First-principles data

SiO2-on-silicon system with (111) substrate orientation, Si atom (bonded to 3 O at 1.62 to 1.65 Å and 1 Si at 2.33 Å; 1.5 Å from the defect's centre; 1.7 Å into the amorphous SiO2 from the interface) at an O vacancy (charge 0; 2.5 Å into the amorphous SiO2 from the interface) in a stack by r²SCAN ΔSCF on HSE06 geometries (remark: atoms' shifts narrowly missed their lab check; one small model of the interface; the frozen core made Si's shifts 12% too large in test molecules) -> Si 2p CLS vs. the same atom with the defect absent -0.69 eV